Calculated properties

Q: What does HSE06 on r²SCAN geometries give for Ge (Fd-3m) with Si on 1.56% of the Ge sites (6.8×10²⁰ cm⁻³) (periodic array of neutral dopants, at the undoped r2SCAN lattice, no spin-orbit coupling, conduction band edge taken at L) (remark: not checked against measurements)?
A: The energy separation of the Γ valley from the lowest conduction band minimum in the undoped crystal is -0.042 eV, the Gamma-valley energy shift with respect to the CB edge due to doping is 0.019 eV, the energy separation of the Δ valley at 0.81 ΓX from the conduction band edge in the undoped material is 0.322 eV and the energy shift upon doping of the conduction valley at 0.81 of the Γ–X distance, measured from the band edge is -0.012 eV.

Task: estimate the LAK on r²SCAN geometries result for Ge (Fd-3m) with Bi on 3.12% of the Ge sites (1.4×10²¹ cm⁻³) (periodic array of neutral dopants, at the undoped r2SCAN lattice, no spin-orbit coupling, conduction band edge taken at L) (remark: not checked against measurements).
Answer: energy separation of the Γ valley from the lowest conduction band minimum in the undoped crystal 0.032 eV, Gamma-valley energy shift with respect to the CB edge due to doping -0.024 eV, energy separation of the Δ valley at 0.81 ΓX from the conduction band edge in the undoped material 0.301 eV and energy shift upon doping of the conduction valley at 0.81 of the Γ–X distance, measured from the band edge -0.019 eV

Q: What does LAK on r²SCAN geometries give for heavily doped Ge (Fd-3m) with Sb substituting for 1.56% of the host atoms (6.8×10²⁰ cm⁻³) (periodic array of neutral dopants, at the undoped r2SCAN lattice, no spin-orbit coupling, conduction band edge taken at L) (remark: not checked against measurements)?
A: The energy separation of the Γ valley from the lowest conduction band minimum in the undoped crystal is 0.032 eV, the Gamma-valley energy shift with respect to the CB edge due to doping is 0.017 eV, the energy separation of the Δ valley at 0.81 ΓX from the conduction band edge in the undoped material is 0.301 eV and the energy shift upon doping of the conduction valley at 0.81 of the Γ–X distance, measured from the band edge is -0.013 eV.

Q: What does LAK on r²SCAN geometries give for heavily doped Ge (Fd-3m) with Tl substituting for 1.56% of the host atoms (6.8×10²⁰ cm⁻³) (periodic array of neutral dopants, at the undoped r2SCAN lattice, no spin-orbit coupling, conduction band edge taken at L) (remark: not checked against measurements)?
A: The energy separation of the Γ valley from the lowest conduction band minimum in the undoped crystal is 0.032 eV, the Gamma-valley energy shift with respect to the CB edge due to doping is -0.005 eV, the energy separation of the Δ valley at 0.81 ΓX from the conduction band edge in the undoped material is 0.301 eV and the energy shift upon doping of the conduction valley at 0.81 of the Γ–X distance, measured from the band edge is 0.001 eV.

Task: estimate the DFT (r2SCAN) result for heavily doped Ge (Fd-3m) with Te substituting for 0.463% of the host atoms (2.0×10²⁰ cm⁻³) (periodic array of neutral dopants, at the undoped r2SCAN lattice, no spin-orbit coupling, conduction band edge taken at L) (remark: not checked against measurements; its carriers are neither clearly free nor bound).
Answer: energy separation of the Γ valley from the lowest conduction band minimum in the undoped crystal -0.062 eV, Gamma-valley energy shift with respect to the CB edge due to doping -0.007 eV, energy separation of the Δ valley at 0.81 ΓX from the conduction band edge in the undoped material 0.346 eV and energy shift upon doping of the conduction valley at 0.81 of the Γ–X distance, measured from the band edge -0.003 eV

Q: What does LAK on r²SCAN geometries give for heavily doped Ge (Fd-3m) with Ga substituting for 1.85% of the host atoms (8.1×10²⁰ cm⁻³) (periodic array of neutral dopants, at the undoped r2SCAN lattice, no spin-orbit coupling, conduction band edge taken at L) (remark: not checked against measurements)?
A: The energy separation of the Γ valley from the lowest conduction band minimum in the undoped crystal is 0.032 eV, the Gamma-valley energy shift with respect to the CB edge due to doping is 0.011 eV, the energy separation of the Δ valley at 0.81 ΓX from the conduction band edge in the undoped material is 0.301 eV and the energy shift upon doping of the conduction valley at 0.81 of the Γ–X distance, measured from the band edge is -0.004 eV.

Task: estimate the DFT (r2SCAN) result for germanium (space group Fd-3m) with a substitutional silicon concentration of 1.4×10²¹ atoms/cm³ (3.12 at.%) (periodic array of neutral dopants, at the undoped r2SCAN lattice, no spin-orbit coupling, conduction band edge taken at L) (remark: not checked against measurements).
Answer: energy separation of the Γ valley from the lowest conduction band minimum in the undoped crystal -0.062 eV, Gamma-valley energy shift with respect to the CB edge due to doping 0.037 eV, energy separation of the Δ valley at 0.81 ΓX from the conduction band edge in the undoped material 0.346 eV and energy shift upon doping of the conduction valley at 0.81 of the Γ–X distance, measured from the band edge -0.026 eV

Q: What does DFT (r2SCAN) give for germanium (space group Fd-3m) with a substitutional gallium concentration of 1.4×10²¹ atoms/cm³ (3.12 at.%) (periodic array of neutral dopants, at the undoped r2SCAN lattice, no spin-orbit coupling, conduction band edge taken at L) (remark: not checked against measurements)?
A: The energy separation of the Γ valley from the lowest conduction band minimum in the undoped crystal is -0.061 eV, the Gamma-valley energy shift with respect to the CB edge due to doping is 0.022 eV, the energy separation of the Δ valley at 0.81 ΓX from the conduction band edge in the undoped material is 0.346 eV and the energy shift upon doping of the conduction valley at 0.81 of the Γ–X distance, measured from the band edge is -0.025 eV.

Q: What does TASK on r²SCAN geometries give for Ge (Fd-3m) with Ga on 1.56% of the Ge sites (6.8×10²⁰ cm⁻³) (periodic array of neutral dopants, at the undoped r2SCAN lattice, no spin-orbit coupling, conduction band edge taken at L) (remark: not checked against measurements)?
A: The energy separation of the Γ valley from the lowest conduction band minimum in the undoped crystal is -0.077 eV, the Gamma-valley energy shift with respect to the CB edge due to doping is 0.022 eV, the energy separation of the Δ valley at 0.81 ΓX from the conduction band edge in the undoped material is 0.439 eV and the energy shift upon doping of the conduction valley at 0.81 of the Γ–X distance, measured from the band edge is -0.015 eV.

Task: estimate the TASK on r²SCAN geometries result for heavily doped Ge (Fd-3m) with Te substituting for 1.56% of the host atoms (6.8×10²⁰ cm⁻³) (periodic array of neutral dopants, at the undoped r2SCAN lattice, no spin-orbit coupling, conduction band edge taken at L) (remark: not checked against measurements).
Answer: energy separation of the Γ valley from the lowest conduction band minimum in the undoped crystal -0.077 eV, Gamma-valley energy shift with respect to the CB edge due to doping 0.046 eV, energy separation of the Δ valley at 0.81 ΓX from the conduction band edge in the undoped material 0.439 eV and energy shift upon doping of the conduction valley at 0.81 of the Γ–X distance, measured from the band edge -0.139 eV

Q: What does HSE06 on r²SCAN geometries give for heavily doped Ge (Fd-3m) with N substituting for 1.56% of the host atoms (6.8×10²⁰ cm⁻³) (periodic array of neutral dopants, at the undoped r2SCAN lattice, no spin-orbit coupling, conduction band edge taken at L) (remark: not checked against measurements)?
A: The energy separation of the Γ valley from the lowest conduction band minimum in the undoped crystal is -0.043 eV and the energy separation of the Δ valley at 0.81 ΓX from the conduction band edge in the undoped material is 0.323 eV.

Q: What does TASK on r²SCAN geometries give for heavily doped Ge (Fd-3m) with B substituting for 0.463% of the host atoms (2.0×10²⁰ cm⁻³) (periodic array of neutral dopants, at the undoped r2SCAN lattice, no spin-orbit coupling, conduction band edge taken at L) (remark: not checked against measurements)?
A: The energy separation of the Γ valley from the lowest conduction band minimum in the undoped crystal is -0.077 eV, the Gamma-valley energy shift with respect to the CB edge due to doping is -0.002 eV, the energy separation of the Δ valley at 0.81 ΓX from the conduction band edge in the undoped material is 0.439 eV and the energy shift upon doping of the conduction valley at 0.81 of the Γ–X distance, measured from the band edge is 0.003 eV.

Q: What does DFT (r2SCAN) give for heavily doped Ge (Fd-3m) with In substituting for 1.85% of the host atoms (8.1×10²⁰ cm⁻³) (periodic array of neutral dopants, at the undoped r2SCAN lattice, no spin-orbit coupling, conduction band edge taken at L) (remark: not checked against measurements)?
A: The energy separation of the Γ valley from the lowest conduction band minimum in the undoped crystal is -0.062 eV, the Gamma-valley energy shift with respect to the CB edge due to doping is 0.002 eV, the energy separation of the Δ valley at 0.81 ΓX from the conduction band edge in the undoped material is 0.346 eV and the energy shift upon doping of the conduction valley at 0.81 of the Γ–X distance, measured from the band edge is -0.015 eV.

Q: What does DFT (r2SCAN) give for germanium (space group Fd-3m) with a substitutional phosphorus concentration of 1.4×10²¹ atoms/cm³ (3.12 at.%) (periodic array of neutral dopants, at the undoped r2SCAN lattice, no spin-orbit coupling, conduction band edge taken at L) (remark: not checked against measurements)?
A: The energy separation of the Γ valley from the lowest conduction band minimum in the undoped crystal is -0.062 eV, the Gamma-valley energy shift with respect to the CB edge due to doping is -0.102 eV, the energy separation of the Δ valley at 0.81 ΓX from the conduction band edge in the undoped material is 0.346 eV and the energy shift upon doping of the conduction valley at 0.81 of the Γ–X distance, measured from the band edge is 0.030 eV.

Task: estimate the TASK on r²SCAN geometries result for heavily doped Ge (Fd-3m) with Sn substituting for 0.781% of the host atoms (3.4×10²⁰ cm⁻³) (periodic array of neutral dopants, at the undoped r2SCAN lattice, no spin-orbit coupling, conduction band edge taken at L) (remark: not checked against measurements).
Answer: energy separation of the Γ valley from the lowest conduction band minimum in the undoped crystal -0.077 eV, Gamma-valley energy shift with respect to the CB edge due to doping 0.007 eV, energy separation of the Δ valley at 0.81 ΓX from the conduction band edge in the undoped material 0.439 eV and energy shift upon doping of the conduction valley at 0.81 of the Γ–X distance, measured from the band edge -0.008 eV

Q: What does DFT (r2SCAN) give for heavily doped Ge (Fd-3m) with Ga substituting for 0.781% of the host atoms (3.4×10²⁰ cm⁻³) (periodic array of neutral dopants, at the undoped r2SCAN lattice, no spin-orbit coupling, conduction band edge taken at L) (remark: not checked against measurements)?
A: The energy separation of the Γ valley from the lowest conduction band minimum in the undoped crystal is -0.061 eV, the Gamma-valley energy shift with respect to the CB edge due to doping is 0.005 eV, the energy separation of the Δ valley at 0.81 ΓX from the conduction band edge in the undoped material is 0.346 eV and the energy shift upon doping of the conduction valley at 0.81 of the Γ–X distance, measured from the band edge is -0.003 eV.